Q: What does r2SCAN give for Pt4Pd3Si (I4/mmm)?
A: The density of states within about 0.2 eV of the Fermi energy is 0.961 states/eV per atom.